Within transition-state theory on r2SCAN+rVV10, the reaction O-H* + MoCl5 → O-MoCl4* + HCl (with that O pulled off the surface) on hydroxylated m-HfO2(-111) (2.3 terminal OH/nm², 2.3 bridging OH/nm²) (surface cell area 1.31 nm², p = 10 Pa) (remark: this method missed its lab check on sticking probabilities; a lower path may exist; other bonds change too; with estimated vibrations) is found to have a log10 of the reverse rate constant in s⁻¹ (250 °C) of -0.7 and a log10 of the reaction probability per collision (250 °C) of 0.0.